Within HSE06, BiMg2AlMo6O24 (space group Pc) is found to have a computed E$_g$ of 3.06 eV. NaLi$_6$Pb$_8$Cl$_{24}$ (space group #5) was studied in HSE06, where its computed E$_g$ equals 1.54 eV.